Computed values

* dried amorphous SiO2, with strained, exposed Si and 1.4 free OH per nm², reaction Mo(PhEt)2 → Mo(PhEt)* + PhEt (with further changes of bonds; Mo(PhEt)2 = bis(ethylbenzene)molybdenum), 1.45 nm² cell, gas at 10 Pa: transition-state theory on r²SCAN+rVV10 (remark: this method missed its lab check on sticking probabilities; a lower path may exist; a spin crossing wasn't calculated; one patch of a glass that a learned potential made; other bonds change too; the path was followed in a higher electronic state; the saddle may be that of another motion; the slab has a lower form) Arrhenius activation energy of the reaction from the adsorbed state at 250 °C 1.16 eV, log10 A (s⁻¹), reaction from the adsorbed state, 250 °C 13.8, log10 of the rate constant from the adsorbed state in s⁻¹ at 250 °C 2.6, log10 of the back-reaction rate constant in s⁻¹ at 250 °C 4.4, log10 of the reaction probability per surface collision at 250 °C -7.5
* amorphous HfO2 surface with 6.7 F atoms per nm², reaction Ru(tmm)(CO)3 → Ru(tmm)(CO)2* + CO (Ru(tmm)(CO)3 = tricarbonyl(trimethylenemethane)ruthenium) at a full inhibitor layer of butanethiol (bound by BuSH + F* → C4H9S* + HF; 4.2 per nm²), slab cell with a surface area of 1.19 nm²: ωB97M-V//r²SCAN+rVV10 (remark: not checked against measurements; a higher saddle may lie on the way; a surface atom is drawn up, over an unknown barrier; an unconfirmed saddle; one patch of a glass that a learned potential made; the slab has a lower form) transition-state energy relative to the separated reactants 2.31 eV, activation barrier from the adsorbed state 3.07 eV, inhibitor-induced shift in transition-state energy (inhibited minus uninhibited surface, each at its best site) 1.56 eV
* pristine (100) surface of TiN, reaction Ru(cymene)(chd) → Ru(chd)* + cymene* (Ru(cymene)(chd) = (1,3-cyclohexadiene)(p-cymene)ruthenium) at a full inhibitor layer of acetic acid (bound by AcOH → C2H3O2* + ½ H2; 5.6 per nm²), 1.78 nm² supercell, gas pressure 10 Pa: transition-state theory on rev-vdW-DF2//r²SCAN+rVV10 (remark: not checked against measurements; a surface atom is drawn up, over an unknown barrier; from a constrained structure, not a true saddle; its electronic state is in doubt; the final products' energy is unknown; the inhibitors move aside, over an unknown barrier; with estimated vibrations) log10 of the net turnover frequency in s⁻¹ at 150 °C, neglecting competing reactions -73.3, log10 of the net turnover frequency in s⁻¹ at 250 °C, neglecting competing reactions -59.8, log10 of the net turnover frequency in s⁻¹ at 350 °C, neglecting competing reactions -50.6
* β-Si3N4(0001) with 6.0 OH and 6.0 NH per nm², carrying the product of O-H* + Mo(MeCp)(CO)2(NO) → O-Mo(CO)2(NO)* + MeCpH, reaction Mo(CO)2(NO)* + H2 → MoH(CO)2(NO)* + H* (with that H on an atom that held the fragment), slab cell with a surface area of 1.50 nm²: r²SCAN+rVV10 (remark: the precursor's own reaction is doubtful; the slab has a lower form) dTS(H–N) of the bond formed in the reaction 1.25 Å, dTS(Mo–H) of the bond formed in the reaction 1.85 Å, H-H separation in the transition state, bond broken in the reaction 1.12 Å, lower limit on the imaginary-mode wavenumber at the TS 888 cm^-1
* clean Mo(110), reaction MoO2Cl2 → MoO2Cl* + Cl* at a full inhibitor layer of pyridine (bound by pyridine → C5H4N* + ½ H2; 4.6 per nm²), 1.54 nm² supercell, gas pressure 10 Pa: transition-state theory on optB88-vdW//r²SCAN+rVV10 (remark: not checked against measurements; the adsorbed precursor is ionized, so this holds only at about one per cell; the product can fall back, so it assumes a further step that takes 1 s; with estimated vibrations) log10 of the net turnover frequency in s⁻¹ at 250 °C, neglecting competing reactions -7.9, log10 of the net turnover frequency in s⁻¹ at 400 °C, neglecting competing reactions -9.3, log10 of the net turnover frequency in s⁻¹ at 550 °C, neglecting competing reactions -10.2
* bare Cu(111), reaction [C3H7O]* + HfCp(NMe2)3 → NMe2* + [C3H7O]Hf(C5H5)(NMe2)2 (HfCp(NMe2)3 = (cyclopentadienyl)tris(dimethylamido)hafnium) at a full inhibitor layer of isopropanol (bound by iPrOH → C3H7O* + ½ H2; 3.4 per nm²), 1.48 nm² cell: r²SCAN+rVV10 (remark: not checked against measurements; an unconfirmed saddle) transition-state energy relative to the separated reactants 1.18 eV, activation barrier from the adsorbed state 1.85 eV
* clean Ru(0001), reaction Si(OH)(OtBu)3 → Si(OH)(OtBu)2* + OtBu* (Si(OH)(OtBu)3 = tris(tert-butoxy)(hydroxy)silane) at a full inhibitor layer of butanethiol (bound by BuSH → C4H9S* + ½ H2; 5.7 per nm²), 1.57 nm² supercell, gas pressure 10 Pa: transition-state theory on rev-vdW-DF2//r²SCAN+rVV10 (remark: not checked against measurements; a surface atom is drawn up, over an unknown barrier; from a constrained structure, not a true saddle; with estimated vibrations) log10 of the rate constant from the adsorbed state in s⁻¹ at 250 °C -58.3
* clean W(110), reaction Hf(NMe2)4 → C8H23HfN4* + H* (by C-H scission; Hf(NMe2)4 = tetrakis(dimethylamido)hafnium) at a full inhibitor layer of pentanenitrile (bound by BuCN → C5H8N* + ½ H2; 2.7 per nm²), slab cell with a surface area of 1.48 nm²: rev-vdW-DF2//r²SCAN+rVV10 (remark: not checked against measurements; a product has no bond to the surface, and might desorb) reaction energy from the separated reactants to the adsorbed products 0.14 eV